Calculated properties

r²SCAN predicts that the 108 O atoms in amorphous In-Ga oxide (In:Ga = 1:2) (defect-free, quenched sample 5) (remark: not checked against measurements; a learned potential made the glass) has an average initial-state O 1s binding energy shift of the 24 atoms coordinated by 3 Ga, relative to the average over all O atoms of 0.09 eV, an average initial-state O 1s binding energy shift of the 3 atoms coordinated by 4 Ga, relative to the average over all O atoms of 0.44 eV, an average initial-state chemical shift in O 1s binding energy for the 17 atoms coordinated to 2 In and 1 Ga, with respect to the mean over all oxygen atoms of -0.15 eV, an average initial-state chemical shift in O 1s binding energy for the 11 atoms coordinated to 2 In and 2 Ga, with respect to the mean over all oxygen atoms of 0.16 eV, an average initial-state chemical shift in O 1s binding energy for the 7 atoms coordinated to 3 In and 1 Ga, with respect to the mean over all oxygen atoms of 0.01 eV and an average initial-state chemical shift in O 1s binding energy for the 39 atoms coordinated to 1 In and 2 Ga, with respect to the mean over all oxygen atoms of -0.05 eV. PBEsol (partly with r²SCAN force constants) + T-matrix and Boltzmann transport gives F_C in 3C-silicon carbide (F-43m, no. 216) (q = +2, S = 1/2, n_def = 1 × 10²⁰ cm⁻³, no scattering by free electrons or holes) (remark: the same calculation in r2SCAN missed its lab check on dopants that give free carriers; the defect's scattering is probably a little low; leaves out scattering by the defect's spin or reorientation; may not be converged in the phonon mesh; from a small supercell, whose images affect the defect strongly; rough, as an atom is too loosely held to be harmonic) a lattice thermal conductivity at 300 K with defect scattering from force-constant changes only of 181 W/mK. harmonic transition-state theory on r²SCAN+rVV10//rev-vdW-DF2 gives the loss of one Br atom from adsorbed Hf(NH2)Br2 to the Hf/N-terminated HfN(100) surface, leaving Hf(NH2)Br* and Br* (remark: the same calculation in rev-vdW-DF2 missed its lab check on barriers) a log₁₀ of the forward rate constant k_f (s⁻¹) at 200 °C of 9.9, a log₁₀ of the forward rate constant k_f (s⁻¹) at 300 °C of 10.3, a log₁₀ of the forward rate constant k_f (s⁻¹) at 400 °C of 10.6 and a log10(k_rev/s⁻¹) at 300 °C, per site at unit coverages of 9.2. detailed balance with unit sticking on r²SCAN+rVV10//rev-vdW-DF2 predicts that CH3NH2* on Pt(111) (remark: the same calculation in rev-vdW-DF2 missed its lab check on binding energies) has a common logarithm of the desorption rate coefficient k_des in s⁻¹ at 200 °C of 0.3, a common logarithm of the desorption rate coefficient k_des in s⁻¹ at 300 °C of 3.1 and a common logarithm of the desorption rate coefficient k_des in s⁻¹ at 400 °C of 5.0. LAK on r²SCAN geometries gives an O atom (bonded to 3 In and 1 Ga; 2.82 Å from the defect) at interstitial H (charge -1; as H on metal; nearest metals Ga at 1.5 Å, In at 2.3 Å, Ga at 3.4 Å, Ga at 3.7 Å and Zn at 3.8 Å) in amorphous oxide with a metal composition of In:Ga:Zn = 3:2:1 (remark: such values missed their lab check; a learned potential made the glass; usually not the lowest form at this charge; includes a lasting rearrangement of the glass) a C_Q(¹⁷O) of 3.27 MHz. rev-vdW-DF2 gives CH2CHCH2* on Al/Cu-terminated θ-CuAl2(101) (remark: the surface itself rearranges) a shortest C–Cu bond length between adsorbate and surface of 2.22 angstrom, a shortest C–Al bond length between adsorbate and surface of 2.02 angstrom, a longest C-H bond length in the adsorbate of 1.10 angstrom and a maximum C-C bond length within the adsorbate of 1.48 angstrom. binary-encounter-Bethe (BEB) theory on G0W0 levels//ωB97X-D3(BJ) predicts that gaseous HfCl2(NMe2)2 (name: dichlorobis(dimethylamido)hafnium) (remark: not checked against measurements) has a total cross section for ionization by electron impact at 10 eV of 0.304 Å², a total cross section for ionization by electron impact at 12 eV of 1.15 Å², a total cross section for ionization by electron impact at 15 eV of 4.41 Å², a total cross section for ionization by electron impact at 20 eV of 10.8 Å², a total cross section for ionization by electron impact at 30 eV of 19.8 Å² and a total cross section for ionization by electron impact at 50 eV of 26.9 Å². HSE predicts that B_i in rhombohedral bismuth(III) telluride (R-3m, no. 166) (Δμ_i = 0 for all elements, relative to the elemental phases) (remark: a lower state may be missing; not checked against measurements) has an E_form (E_F at midgap) of 2.13 eV and a formation energy in the +3 charge state with the Fermi level at the valence band maximum of 0.84 eV.